Simulation summary

At the r2SCAN+rVV10//rev-vdW-DF2 level, MoO2Cl2 adsorbed on Cl-precovered Mo(110) with 8.0 Cl atoms per nm² (surface cell area 1.12 nm²) (remark: the same calculation in rev-vdW-DF2 missed its lab check on clean surfaces; the layer rearranges into a higher form than its reference, and a lower one may exist; it may split as it lands) shows an adsorption energy penalty vs. the clean surface (positive = weaker binding) of 3.57 eV.